DFT-PBEsol predicts that ScGa3Al2N6 (P-4m2) has a volume per atom of 11.5 Å3/atom.